| formula | symmetry | functional | remark | result |
|---|---|---|---|---|
| Ga2Pd9Ta | P4/mmm | DFT-r2SCAN | - | crystal elongation from the Wulff construction 1; degree of flatness of the equilibrium particle shape 1.16; dominant facet family's share of the equilibrium crystal shape (ECS) area 41 %; surface energy weighted by Wulff facet area fractions 1.65 J m⁻²; 5 nm particle formation energy -0.321 eV/atom; sphericity of the equilibrium crystal shape 0.95 |
| Rh3Te8 | R-3 | r²SCAN+rVV10 | - | crystal elongation from the Wulff construction 1.12; degree of flatness of the equilibrium particle shape 1; dominant facet family's share of the equilibrium crystal shape (ECS) area 29 %; surface energy weighted by Wulff facet area fractions 0.806 J m⁻²; 5 nm particle formation energy -0.257 eV/atom; sphericity of the equilibrium crystal shape 0.96 |
| MoTaN | P4/nmm | DFT-r2SCAN | - | crystal elongation from the Wulff construction 1; degree of flatness of the equilibrium particle shape 1.74; dominant facet family's share of the equilibrium crystal shape (ECS) area 46.5 %; surface energy weighted by Wulff facet area fractions 2.10 J m⁻²; 5 nm particle formation energy -0.649 eV/atom; sphericity of the equilibrium crystal shape 0.82 |
| BaIrO3 | C2/c | DFT-r2SCAN | - | crystal elongation from the Wulff construction 1.25; degree of flatness of the equilibrium particle shape 1.029; dominant facet family's share of the equilibrium crystal shape (ECS) area 21 %; surface energy weighted by Wulff facet area fractions 0.91 J m⁻²; 5 nm particle formation energy -1.690 eV/atom; sphericity of the equilibrium crystal shape 0.94 |
| NiPmSi3 | I4mm | DFT-r2SCAN | - | crystal elongation from the Wulff construction 1.18; degree of flatness of the equilibrium particle shape 1; dominant facet family's share of the equilibrium crystal shape (ECS) area 42 %; surface energy weighted by Wulff facet area fractions 1.17 J m⁻²; 5 nm particle formation energy -0.485 eV/atom; sphericity of the equilibrium crystal shape 0.94 |
| Zr5GeSb3 | P63/mcm | DFT-r2SCAN | - | crystal elongation from the Wulff construction 1; degree of flatness of the equilibrium particle shape 1; dominant facet family's share of the equilibrium crystal shape (ECS) area 48 %; surface energy weighted by Wulff facet area fractions 1.22 J m⁻²; 5 nm particle formation energy -0.685 eV/atom; sphericity of the equilibrium crystal shape 0.93 |
| strontium gallate (SrGa2O4) | P21/c | DFT-r2SCAN | with most of the surface rearranged | crystal elongation from the Wulff construction 1.06; degree of flatness of the equilibrium particle shape 1.15; dominant facet family's share of the equilibrium crystal shape (ECS) area 20 %; surface energy weighted by Wulff facet area fractions 1.228 J m⁻²; 5 nm particle formation energy -2.321 eV/atom; sphericity of the equilibrium crystal shape 0.95 |
| AgLa4O7 | C2/m | r²SCAN+rVV10 | - | crystal elongation from the Wulff construction 1.01; degree of flatness of the equilibrium particle shape 1.155; dominant facet family's share of the equilibrium crystal shape (ECS) area 47 %; surface energy weighted by Wulff facet area fractions 1.02 J m⁻²; 5 nm particle formation energy -3.035 eV/atom; sphericity of the equilibrium crystal shape 0.88 |
| stannite Cu2CdGeSe4 | I-42m | r²SCAN+rVV10 | - | crystal elongation from the Wulff construction 1; degree of flatness of the equilibrium particle shape 1.35; surface energy weighted by Wulff facet area fractions 0.57 J m⁻²; 5 nm particle formation energy -0.296 eV/atom; sphericity of the equilibrium crystal shape 0.94 |
| K2Hg6Sn | P-3m1 | r²SCAN+rVV10 | - | crystal elongation from the Wulff construction 1.07; degree of flatness of the equilibrium particle shape 1; dominant facet family's share of the equilibrium crystal shape (ECS) area 34 %; surface energy weighted by Wulff facet area fractions 0.44 J m⁻²; 5 nm particle formation energy -0.131 eV/atom; sphericity of the equilibrium crystal shape 0.96 |
| WY3B7 | Cmcm | DFT-r2SCAN | - | crystal elongation from the Wulff construction 1; degree of flatness of the equilibrium particle shape 1.115; dominant facet family's share of the equilibrium crystal shape (ECS) area 34 %; surface energy weighted by Wulff facet area fractions 2.13 J m⁻²; 5 nm particle formation energy -0.435 eV/atom; sphericity of the equilibrium crystal shape 0.95 |
| MnPd3Ge2 | Pnma | DFT-r2SCAN | - | crystal elongation from the Wulff construction 1.06; degree of flatness of the equilibrium particle shape 1.2; dominant facet family's share of the equilibrium crystal shape (ECS) area 32.4 %; surface energy weighted by Wulff facet area fractions 1.17 J m⁻²; 5 nm particle formation energy -0.327 eV/atom; sphericity of the equilibrium crystal shape 0.94 |